Calculated properties

Pd₃AuBi₂Sb₆ (#148) by r2SCAN meta-GGA -> formation energy -0.23 eV per atom